- AlN, Pb_Al center, doped with 6.25% lead and biaxially strained by +1% in the (0001) plane: revPBE+D3(BJ) total magnetization of the cell 1 μ_B, largest local magnetic moment (spin contribution) 0.217 μ_B
- A-type Sc2O3, N_O center (6-fold site), x_N = 5.56%: r2SCAN total magnetization of the cell 1 μ_B, largest local magnetic moment (spin contribution) 0.531 μ_B
- calcite-type FeBO3 [R-3c], neutral H interstitial, 40-atom cell: revPBE (remark: doubtful) total magnetization of the cell 0.089 μ_B, largest local magnetic moment (spin contribution) 3.687 μ_B
- tetragonal SnS2 [I4_1/amd], In_Sn center, 1/8 substitution: PBE (remark: doubtful: the moment doesn't fit the electron count, so bands are partly filled on this k-mesh) total magnetization of the cell 0.863 μ_B, largest local magnetic moment (spin contribution) 0.080 μ_B
- HfZrO4 [I41/a], neutral Hf vacancy, 24-atom cell: r2SCAN total magnetization of the cell 4 μ_B, largest local magnetic moment (spin contribution) 0.669 μ_B
- mullite-type Bi2Al4O9, neutral Va_Bi center, cell size N_atoms = 30: r2SCAN total magnetization of the cell 1 μ_B, largest local magnetic moment (spin contribution) 0.539 μ_B
- β-Ge3N4 [P63/m], neutral H interstitial, 28-atom cell: r2SCAN (remark: doubtful) total magnetization of the cell 0.500 μ_B, largest local magnetic moment (spin contribution) 0.018 μ_B
- trigonal Ga4TeSe2S [P3m1], neutral Ga_Te center, cell size N_atoms = 32: r²SCAN+D3(BJ) (remark: doubtful: the moment doesn't fit the electron count, so bands are partly filled on this k-mesh) total magnetization of the cell 0.778 μ_B, largest local magnetic moment (spin contribution) 0.048 μ_B
- trigonal ordered In0.5Ga0.5S [P-3m1], As_S center (next to 3 Ga), x_As = 25%: LDA (VWN) (remark: doubtful) total magnetization of the cell 0.169 μ_B, largest local magnetic moment (spin contribution) 0.040 μ_B
- LiAuO2 [C2/c], Co substituting for Au, 25% Co: r2SCAN total magnetization of the cell 2 μ_B, largest local magnetic moment (spin contribution) 1.734 μ_B
- BAs, O_As center in a sheet, 1/16 substitution: r2SCAN (remark: doubtful) total magnetization of the cell 1 μ_B
- monoclinic Ta3SbO10 [Pm], Ti_Ta center (site 3 of 3), 1/6 substitution: PBEsol+U total magnetization of the cell 1 μ_B, largest local magnetic moment (spin contribution) 0.231 μ_B